Calculated properties

When orthorhombic Al<sub>3</sub>Au<sub>5</sub> in Cmmm is calculated with PBEsol (remark: without LO-TO splitting), the highest-frequency Γ mode without LO–TO splitting is 294 cm-1. We ran rSCAN on GaBNSb in P3m1 (+3.6% biaxial strain in the (0001) plane) and found that its calculated E<sub>g</sub> is 0.00 eV. When trigonal LiSTl in P3m1 is calculated with mBJ, the hole effective mass m<sub>h</sub>* harmonically averaged over directions is 0.638 mₑ. We ran r2SCAN on tetragonal ordered CdS<sub>0.2</sub>Te<sub>0.8</sub> in I-4 and found that its mean atomic volume is 33.0 Å^3/atom. When Na2Ga2SSe3 in C2 is calculated with HISS, the transverse wave speed c<sub>T</sub> in a polycrystalline solid is 1.880 km s⁻¹ and the Debye temperature Θ<sub>D</sub> from the average sound velocity is 213.8 K. We ran HISS on orthorhombic Ag<sub>3</sub>CaGa<sub>2</sub> in Cmmm (-2% biaxial strain in the (001) plane) and found that its electronic density of states near the Fermi level (within about 0.2 eV) is 0.238 states/eV per atom and its average in-plane stress (σ<sub>xx</sub> + σ<sub>yy</sub>)/2 (tensile > 0) is -3.086 GPa. We ran r2SCAN+rVV10 on hexagonal MoTe<sub>4</sub>V in P-6m2 and found that its heat of formation is -0.36 eV/atom. We ran HSE06 on monoclinic AuInTe<sub>4</sub> in C2/m (+3% biaxial strain in the (001) plane) (remark: doubtful: the cell's symmetry or starting geometry may have kept it from a lower structure) and found that its electronic density of states near the Fermi level (within about 0.2 eV) is 0.474 states/eV per atom, its strain energy is 81.99 meV atom⁻¹ and its average in-plane stress (σ<sub>xx</sub> + σ<sub>yy</sub>)/2 (tensile > 0) is 2.193 GPa. When fcc Cu (+1.5% biaxial strain in the (110) plane) is calculated with r2SCAN, the theoretical density is 9.066 g/cc, the average nearest-neighbour interatomic distance is 2.500 Å, the smallest first-neighbour distance of copper is 2.500 Å, the longest Cu–neighbour distance in the first coordination sphere is 2.566 Å and the strain component in the direction normal to (110) is -1.114 %. Experiment gives unstrained Cu (cubic, Fm-3m) a density of 8.93 g/cm³ (298 K). When monoclinic S<sub>2</sub>Se in C2 (+1% uniaxial strain along [010]) is calculated with rev-vdW-DF2 (remark: doubtful: it relaxed to a cell whose proportions differ from the given one's by over 8%), the mean atomic volume is 24.4 Å^3/atom. When monoclinic Br<sub>2</sub>PdTe in P2<sub>1</sub>/m is calculated with PBEsol (remark: doubtful: the gap is so narrow that the bands may be inverted), the hole effective mass m<sub>h</sub>* harmonically averaged over directions is 0.607 mₑ. When monoclinic Cd<sub>2</sub>Hg<sub>2</sub>Se<sub>5</sub>Zn in Cm (+0.75% biaxial strain in the (001) plane) is calculated with Stillinger-Weber (force field), the softest optical mode frequency at q = 0 (negative if unstable) is 52.50 cm-1.